Computed values

At the HSE06 level, a Zn–vacancy defect pair (Zn_Al–V_Al) in aluminum nitride (charge -1, spin 3/2, about Cs symmetry, nucleus: N with 3 Al at 1.84 Å, 3.24 Å from the atom with the most spin) shows an isotropic ¹⁴N hyperfine coupling a of 9.17 MHz, an axial ¹⁴N hyperfine coupling b (A∥ = a + 2b) of 5.24 MHz, a quadrupole coupling eQVzz/h of ¹⁴N of 1.92 MHz, a field-gradient asymmetry η of 0.01, a net spin on the atom (in its Voronoi cell) of 0.333 electrons and a net s spin on the atom (in its PAW sphere) of 0.014 electrons.
According to DD-PBE0 on HSE06 geometries, a Ga–N defect pair (Ga_Al–N_O) in θ-aluminum oxide (charge 0, spin 1/2, on the Al site with 4 O at a mean 1.77 Å and the O site with 3 Al at a mean 1.79 Å, about C1 symmetry, nucleus: N with 2 Al at 1.82 to 1.90 Å and 1 Ga at 1.85 Å, part of the defect and with the most spin) has an isotropic ¹⁴N hyperfine coupling a of 29.0 MHz, an axial ¹⁴N hyperfine coupling b (A∥ = a + 2b) of 40.9 MHz, a quadrupole coupling eQVzz/h of ¹⁴N of 5.21 MHz and a net spin on the atom (in its Voronoi cell) of 0.873 electrons.
At the r²SCAN on HSE06 geometries level, Hf on Si's site next to interstitial O in beta-Si3N4 (P63/m) (charge -1, spin 1/2, about C1 symmetry, nucleus: N with 3 Si at 1.71 to 1.72 Å, 4.31 Å from the atom with the most spin) (remark: this charge is never the stable one; in a test radical the isotropic part was over 25% off the all-electron value) shows an isotropic ¹⁴N hyperfine coupling a of 2.50 MHz and an axial ¹⁴N hyperfine coupling b (A∥ = a + 2b) of 1.14 MHz.
At the r²SCAN on HSE06 geometries level, a Be–Fe defect pair (Be_Ga–Fe_Ga) in gallium(III) nitride (charge -1, spin 5/2, about C1 symmetry, nucleus: N with 3 Ga at 1.94 to 1.95 Å and 1 Fe at 1.98 Å, 1.98 Å from the atom with the most spin) (remark: in a test radical the isotropic part was over 25% off the all-electron value) shows an isotropic ¹⁴N hyperfine coupling a of 6.39 MHz and an axial ¹⁴N hyperfine coupling b (A∥ = a + 2b) of 1.01 MHz.
At the PBEsol on HSE06 geometries level, Mg on B's site next to a vacancy of N in BN (F-43m) (charge -1, spin 1/2, about Cs symmetry, nucleus: N with 4 B at 1.54 to 1.58 Å, 1.54 Å from the atom with the most spin, mean of 2 alike) shows an isotropic ¹⁴N hyperfine coupling a of 5.08 MHz, an axial ¹⁴N hyperfine coupling b (A∥ = a + 2b) of 1.74 MHz, a quadrupole coupling eQVzz/h of ¹⁴N of 0.17 MHz and a net spin on the atom (in its Voronoi cell) of 0.031 electrons.
At the HSE06 level, N on O's site next to a vacancy of O in rutile GeO2 (P42/mnm) (charge 0, spin 1/2, about C2v symmetry, nucleus: N with 3 Ge at 1.80 to 1.88 Å, part of the defect, 4.37 Å from the atom with the most spin) (remark: this charge is never the stable one) shows an isotropic ¹⁴N hyperfine coupling a of 46.1 MHz, an axial ¹⁴N hyperfine coupling b (A∥ = a + 2b) of 3.49 MHz, a quadrupole coupling eQVzz/h of ¹⁴N of -5.38 MHz, a field-gradient asymmetry η of 0.09, a net spin on the atom (in its Voronoi cell) of 0.075 electrons and a net s spin on the atom (in its PAW sphere) of 0.015 electrons.
At the PBEsol on HSE06 geometries level, F on O's site next to N on O's site in Si2N2O (Cmc21) (charge +1, spin 1/2, about Cs symmetry, nucleus: N with 2 Si at 1.70 Å, part of the defect and with the most spin) shows an isotropic ¹⁴N hyperfine coupling a of 19.0 MHz, an axial ¹⁴N hyperfine coupling b (A∥ = a + 2b) of 32.3 MHz, a quadrupole coupling eQVzz/h of ¹⁴N of 4.47 MHz and a net spin on the atom (in its Voronoi cell) of 0.707 electrons.